Calculated properties

amorphous Al2O3 with 7.2 OH per nm², reaction C8H11O2Si* + H* → C6H6 + C2H6O2Si* at a full inhibitor layer of trimethoxy(phenyl)silane (bound by SiPh(OMe)3 + H* → SiC8H11O2* + CH4O; 1.8 per nm²), 1.11 nm² cell by transition-state theory on optB88-vdW//r2SCAN+rVV10 (remark: r2SCAN+rVV10 missed its lab check on layers' densities and losses; one patch of a glass that a learned potential made; the slab has a lower form; with estimated vibrations) → base-10 logarithm of the forward rate constant in s⁻¹ at 250 °C -0.1
bare Ru(0001) slab, reaction TiBr4 → TiBr4* (between the inhibitors) at a full inhibitor layer of (dimethylamino)trimethylsilane (bound by SiMe3(NMe2) → SiC5H14N* + ½ H2; 1.9 per nm²), 1.57 nm² cell by rev-vdW-DF2//r2SCAN+rVV10 (remark: not checked against measurements; other bonds change too; the inhibitors move aside, over an unknown barrier) → reaction energy with the products still adsorbed, referenced to the separated reactants -2.19 eV
clean Ge(100)-p(2×2) with buckled dimers vs. amorphous SiO<sub>2</sub> with 4.1 OH/nm², initial uptake of Ge2H6 with no inhibitor, precursor at 10 Pa by transition-state theory on rev-vdW-DF2//r2SCAN+rVV10 (no better than guessing on published processes) (remark: this method missed its lab check on sticking probabilities; first steps on ideal surfaces, not a film's selectivity; one patch of a glass that a learned potential made; the slab has a lower form; this approach missed its lab check on selectivity; uptake on bare Ge is rough) → rate of uptake on bare germanium normalised to that on SiO<sub>2</sub> (log10 of the ratio, 400 °C) 7.8
Mo(110)-(2×1)-O (0.5 ML, threefold hollow sites), tetrakis(dimethylamido)hafnium adsorbed on a full inhibitor layer of aniline (bound by aniline → C6H6N* + ½ H2; 3.9 per nm²), 1.82 nm² cell by r2SCAN+rVV10 → nearest-neighbor distance from the molecule's Hf to inhibitor H 3.08 Å, precursor Hf height relative to the top of the undisturbed layer (highest heavy atom) 2.6 Å, net Bader charge of the adsorbed molecule 0.01 e
monoclinic HfO<sub>2</sub>(001) after amination to coverages of 3.8 nm⁻² bridging NH<sub>2</sub> and 3.8 nm⁻² bridging OH, reaction HfCl4 → HfCl3* + Cl*, 1.06 nm² cell, gas at 10 Pa by transition-state theory on HSE06-D3(BJ)//r2SCAN+rVV10 (remark: r2SCAN+rVV10 missed its lab check on sticking probabilities; a lower path may exist; the slab has a lower form; with estimated vibrations) → log10 of the surface reaction rate constant relative to the adsorbed state, k in s⁻¹, T = 250 °C -3.8
Cl/NH-terminated β-Si<sub>3</sub>N<sub>4</sub>(0001) (6.0 Cl nm⁻², 6.0 NH nm⁻²), reaction Ru(dmbd)(CO)3 → Ru(dmbd)(CO)2* + CO (Ru(dmbd)(CO)3 = tricarbonyl(2,3-dimethylbutadiene)ruthenium), 1.50 nm² cell by r2SCAN+rVV10 → Ru–Cl separation at the saddle point for the bond that forms 3.07 Å, d<sub>TS</sub>(Ru–C) of the bond cleaved in the reaction 2.83 Å, lower bound on the imaginary frequency of the transition state 74 1/cm, zero-point correction to the activation energy measured from the separated reactants -0.05 eV
bare Cu(111) slab, reaction Ru(tmm)(CO)3 → Ru(tmm)(CO)2* + CO* (Ru(tmm)(CO)3 = tricarbonyl(trimethylenemethane)ruthenium) at a full inhibitor layer of butanoic acid (bound by nPrCOOH → C4H7O2* + ½ H2; 6.1 per nm²), less one molecule per cell,, 1.48 nm² cell by r2SCAN+rVV10 (remark: an unconfirmed saddle; the inhibitors move aside, over an unknown barrier) → reacting Ru-C distance at the transition state 3.49 Å, reacting Ru-Cu distance at the transition state 2.59 Å, reacting C-Cu distance at the transition state 2.36 Å
amorphous SiO2 with 4.1 OH per nm², reaction [C6H5O3P]H* + HfCl4 → [C6H5O3P]HfCl3* + HCl at a full inhibitor layer of phenylphosphonic acid (bound by PhPO3H2 + OH* → PC6H6O3* + H2O; 3.4 per nm²), less one molecule per cell,, 1.45 nm² cell, gas at 10 Pa by transition-state theory on optB88-vdW//r2SCAN+rVV10 (remark: not checked against measurements; from a constrained structure, not a true saddle; one patch of a glass that a learned potential made; the constraint may raise the top; the products lie above the transition state; the slab has a lower form; with estimated vibrations) → base-10 logarithm of the per-site net rate in s⁻¹ at 150 °C, assuming no competing reactions 4.2, base-10 logarithm of the per-site net rate in s⁻¹ at 250 °C, assuming no competing reactions 4.1, base-10 logarithm of the per-site net rate in s⁻¹ at 350 °C, assuming no competing reactions 4.1